DFT results

formula, symmetry, system, theory, remark, result
amorphous indium zinc oxide with an atomic In:Zn ratio of 1:1, -, "O atom (bonded to 2 In and 2 Zn; 2.51 Å from the defect) at an O vacancy with one H 2.0 Å away (charge -1; as H on metal; the missing O was bonded to 1 In and 3 Zn; the metals nearest to the vacant site are In at 1.6 Å, Zn at 1.9 Å, Zn at 2.1 Å, Zn at 2.6 Å and Zn at 3.3 Å)", r²SCAN, "such values missed their lab check; a learned potential made the glass; it may ionize in a larger cell; metals trap two of the electrons, and in HSE06 such forms are almost never as stable as charge +1", ¹⁷O quadrupolar coupling constant C_Q -3.26 MHz; quadrupole asymmetry parameter η 0.42
polar o-Hf0.25Zr0.75O2 with 6.25% of the cations replaced by La and 1.56% of the O sites left vacant as compensation, -, "zero stress, single Zr23Hf7La2O63 SQS, lowest-energy unconstrained switching path found, 32 f.u. reversed", GGA-PBEsol, not checked against measurements, ferroelectric switching barrier 31.4 meV per formula unit
shorted capacitor of monoclinic (P21/c) Hf0.5Zr0.5O2 (001) between RuAl(110) electrodes, -, "8 cation planes thick, ordered alloy, clamped to the polar phase's lattice, twofold axis a along the polar phase's long axis, CsCl-type RuAl strained to fit the film, abrupt single-domain model, at the wider of its two interfaces", r2SCAN+rVV10, not checked against measurements, out-of-plane separation Δz between the film's outermost cations and the electrode's terminating plane 2.64 angstrom; buckling Δz of the first electrode plane 0.41 angstrom; net Bader charge on the half of the electrode adjacent to the interface 1.84 e/nm²; mean Bader charge on the outermost oxygen atoms of the film -1.37 e; signed distance from the film's outermost cation plane to its outermost oxygen atom (outward positive) 1.28 angstrom
Re, "P6_3/mmc, no. 194", "isolated 0.67 nm thick (0001) slab, at 300 K, for charge transport in the [1-100] direction in a slab of 3 atomic planes", r²SCAN, not checked against measurements, "width-normalized ballistic conductance 15.6 G₀/nm; area-normalized ballistic conductance 1.80 ×10¹⁵ S/m²; specific ballistic conductance (G/A) divided by its bulk value 1.62; conductivity ratio σ/σ_bulk assuming equal, constant relaxation times 1.61"